Computed values

Calculations on an O atom (bonded to 2 Ga and 1 Zn; 3.00 Å from the defect) at interstitial H (charge +1; as a hydroxyl; nearest metals Ga at 2.4 Å, In at 2.6 Å, Zn at 2.8 Å, Ga at 3.2 Å and Zn at 3.3 Å) in low-density a-InGaZnO4 (ρ = 4.75 g/cm³) with DFT-r2SCAN (remark: not checked against measurements; a learned potential made the glass; without the cell's charged background, about 0.2 eV higher per unit of positive charge; with the core hole its sign may differ) yield an initial-state contribution to the O 1s binding energy shift from the average over O atoms in the defect-free film of -0.18 eV and an initial-state contribution to the O 1s binding energy shift, referenced to the same atom with no defect present of 0.32 eV.